At the r2SCAN level, KBi2SbO6 [R3, #146] shows an electron mass (in the ab plane) of 1.0 m_e and an electron mass (along c) of 3.0 m_e.

At the r2SCAN level, AgAuF6 [R-3, #148] shows an electron mass (in the ab plane) of 1.4 m_e and an electron mass (along c) of 1.1 m_e.

At the r²SCAN+rVV10 level, C13H11N3O5 [P21, #4] shows an electron mass (along [101]) of 23 m_e and an electron mass (along b) of 30 m_e.

At the r²SCAN+rVV10 level, KTlAg2Br6 [R3] shows an electron mass (in the ab plane) of 0.45 m_e and an electron mass (along c) of 0.82 m_e.